compound	symmetry	system	method	remark	result
CeAu6Si2	P4/mmm, #123	-	r2SCAN meta-GGA	-	degree of spin polarisation around E_F 65.44 %; highest spin moment of any atom 0.767 Bohr magnetons
LaCuGe	P-6m2	+1.5% biaxial strain in the (0001) plane	MACE-MPA-0 (machine-learned potential)	-	E_strained − E_unstrained 3.409 meV/atom; mean in-plane normal stress in the tension-positive convention 1.593 GPa
Cs2HfF4Cl2	C2/m, #12	-	DFT-LDA	-	E_f -3.2 eV per atom
Pt4Rh	I4/m	-	SevenNet-l3i5 (machine-learned potential)	-	G_H 62.91 GPa; E_VRH 173.5 GPa; C11 308.1 GPa; C12 195.1 GPa; C13 212.8 GPa; C33 288.1 GPa
C4Se6	P21/c, #14	-	HSE06+D3(BJ)	doubtful: it includes the strain energy of another functional's geometry	E_f 0.6 eV per atom
Zr3Fe2Cu	Cmmm, #65	-	PET-OMat-S (machine-learned potential)	without LO-TO splitting	maximum zone-center phonon frequency (no LO-TO splitting) 221 cm-1
Y4Zn2Al	R-3m, #166	in the unit cell of Ca4Zn2Al	r2SCAN meta-GGA	-	N(E) within ~0.2 eV of E_F 1.051 states/eV per atom
TiAlS3	Pnma	-	GGA-PBEsol	-	V/N 17 Å3/atom